First-principles data

- SiO2 (amorphous, surface OH: 4.1 nm⁻²), band of the antisymmetric C-H stretch of CH3 bonded to Si (4 modes per cell) at the reacting site after the step O-H* + SiMe3(OMe) → O-SiMe2(OMe)* + CH4, 1.5 nm² surface cell: r²SCAN+rVV10 (remark: such values missed their lab check in r2SCAN+rVV10; one small patch, and a learned potential made the glass; the product may have lower forms) harmonic wavenumber of the band's lowest mode 3105 cm-1, harmonic wavenumber of the band's highest mode 3114 cm-1